monoclinic Sr<sub>2</sub>Ca(BO<sub>3</sub>)<sub>2</sub> (C2/m), (001)-oriented surface, top layer Sr, then 2 O by r²SCAN → Δz of surface Sr (positive away from the slab center) -0.15 Å
monoclinic BaV<sub>4</sub>O<sub>9</sub> (P2/c), (100)-oriented surface, top layer a half layer of Ba, then O by r²SCAN+U → Δz of surface Ba (positive away from the slab center) -0.52 Å
6H-perovskite Ba<sub>3</sub>LaIr<sub>2</sub>O<sub>9</sub>, (110)-oriented surface, top layer Ba<sub>2</sub>O (out of Ba<sub>2</sub>Ir<sub>2</sub>O), then O, a half layer of O, 2 Ir (out of Ba<sub>2</sub>Ir<sub>2</sub>O) and 2 O by r²SCAN → Δz of surface Ba (positive away from the slab center) -0.30 Å, Δz of surface O (positive away from the slab center) -0.10 Å
beta-BaZn<sub>2</sub>P<sub>2</sub>, (103)-oriented surface, top layer Zn, then P by r²SCAN → Δz of surface Zn (positive away from the slab center) -0.25 Å
barite-type barium chromate, (100)-oriented surface, top layer BaO, then O by r²SCAN → Δz of surface Ba (positive away from the slab center) -0.31 Å, Δz of surface O (positive away from the slab center) -0.30 Å
TbIr₄B₄ (No. 86), (100) face, outermost layer half a plane of Tb, subsurface Ir by r²SCAN → Δz of surface Tb (positive away from the slab center) -0.43 Å
monoclinic CoInTiS<sub>3</sub> (P2<sub>1</sub>/m), (10-2)-oriented surface, top layer S (out of TiS), then Ti (out of TiS) and InS by r²SCAN → Δz of surface S (positive away from the slab center) -0.04 Å
RbLi₆(BO₃)₂F (Pnma, No. 62), (100) slab, Li₄O₂ termination above F by r²SCAN → Δz of surface O (positive away from the slab center) -0.40 Å
Pt5InP (P4/mmm), (101) surface, ending in half a plane of Pt over Pt and Pt by r²SCAN → Δz of surface Pt (positive away from the slab center) -0.35 Å
β-copper tetraborate, (110)-oriented surface, top layer BO, then 3 O by r²SCAN → Δz of surface O (positive away from the slab center) -0.02 Å, Δz of surface B (positive away from the slab center) -0.33 Å
cubic Hf<sub>4</sub>N (Pm-3m), (111)-oriented surface, top layer a half layer of N, then 4 Hf by r²SCAN → Δz of surface N (positive away from the slab center) -1.07 Å
BaSr2O3 (P-3m1), (10-12) surface, ending in BaSr2O3 over BaSr2O3 by r²SCAN → Δz of surface O (positive away from the slab center) -0.11 Å, Δz of surface Sr (positive away from the slab center) -0.10 Å, Δz of surface Ba (positive away from the slab center) 0.13 Å